Calculated properties

SiO₂(101) surface (α-cristobalite) bearing 4.9 OH/nm² as single silanols, reaction O-MoCl2(OH)2* + H2O → O-MoCl(OH)3* + HCl (co-reactant's ligand exchange; following O-H* + MoCl5 → O-MoCl4* + HCl and then O-MoCl4* + H2O → O-MoCl3(OH)* + HCl and then O-MoCl3(OH)* + H2O → O-MoCl2(OH)2* + HCl; the grafted Mo is bonded to one O of the surface), 1.63 nm² supercell / ωB97M-V//r2SCAN+rVV10 with a CCSD(T) cluster correction (remark: r2SCAN+rVV10 missed its lab check on barriers; a lower path may exist; other bonds change too) / activation energy from the adsorbed state 0.87 eV / TS energy vs. separated reactants 0.06 eV / activation energy of the reverse reaction starting from an intermediate 0.65 eV / overall activation energy, largest rise from any state to a later one, with desorption included 1.01 eV